Computed values

Compound & Space group & Functional & Remark & CBM effective mass [m₀] \\
\hline
rhombohedral Bi2 O6 Sr1 Zr1 & R-3, #148 & r2SCAN meta-GGA & doubtful & 0.69 \\
orthorhombic F8 Mg1 Sr1 Zn2 & Cmmm, #65 & GLLB-SC & - & 0.63 \\
orthorhombic Cl1 Cs1 I4 K4 & Immm, #71 & SCAN+rVV10 & - & 0.38 \\
trigonal Ag2 Bi1 Ga1 O4 & P-3m1, #164 & DFT (PBEsol) & - & 0.38 \\
tetragonal Ag1 As1 Na2 Se4 & I-4, #82 & rev-vdW-DF2 & doubtful & 0.24 \\
tetragonal As2 Cs1 Mg4 P1 & P4/mmm, #123 & HISS & doubtful & 0.35 \\
trigonal S3 Se3 Sn1 Zr2 & P3m1, #156 & r2SCAN meta-GGA & - & 0.47 \\
orthorhombic Ga1 O3 Sb1 & Pcca, #54 & r2SCAN+D3(BJ)-ATM & - & 0.37 \\